Simulation summary

the reaction Ru(C2H5)Cp(CO)2* + O* → Ru(C2H5)(CO)2* + cyclo[CH(O)CHCHCHCH]* on Ru(0001) precovered with 7.5 O per nm², 1.59 nm² cell / r2SCAN+rVV10//rev-vdW-DF2 (remark: the same calculation in rev-vdW-DF2 missed its lab check on clean surfaces' barriers; an adsorbed state may be short-lived; the barrier may be far too high, as the path may not begin at the reactant's lowest pose; the barrier may be too low, as DFT didn't follow the whole path; DFT didn't follow the whole path) / activation energy relative to the separately adsorbed reactants: 3.09 eV
beryllium- and antimony-doped TiO<sub>2</sub> anatase (1 Be and 2 Sb in place of titanium in 16 formula units), space group P1, fully optimized lattice, most stable atomic arrangement found, axes referred to ideal anatase with a ≤ b / r2SCAN+rVV10 (remark: this method missed its lab check; the cell is polar, so this may be a frozen ferroelectric's response) / soft-mode frequency along the a axis: 260 cm⁻¹ / soft-mode frequency along the b axis: 266 cm⁻¹ / soft phonon frequency for polarization along c: 327 cm⁻¹ / soft-mode fraction of the ionic dielectric tensor component ε<sub>ion</sub>,aa: 0.27 / soft-mode share of the b-axis lattice permittivity: 0.41 / soft-mode share of the c-axis lattice permittivity: 0.14